With r2SCAN, we obtain for the (100) surface of CuAu-ordered InAlAs2 (space group P-4m2) a surface energy of 0.70 J/m².
With r²SCAN+rVV10, we obtain for the (021) face of In$_{2}$BaTe$_{4}$ (space group Cccm, orthorhombic) (remark: may be polar) a surface energy of 0.46 J/m².